Simulation summary

crystal & case & functional & remark & core-level Hf 4f7/2 binding-energy shift (relative to Hf bonded to 4 Cl in gaseous HfCl4) [eV] \\
\hline
a-HfO$_{2}$ functionalized with OH at 6.7 groups/nm² & Hf atom (in Cl2Hf; bonded to 2 Cl, and to 4 O of the surface) of the adsorbed product of the step O-H* + O-HfCl3* → (O)2HfCl2* + HCl (earlier: HfCl4 binds at O-H and loses Cl as HCl), coverage 0.84 per nm² & PBEsol ΔSCF on r²SCAN+rVV10 geometries & not checked against measurements; one small patch, and a learned potential made the glass; the product may have lower forms; less sure for a transition metal in a compound & -3.24 \\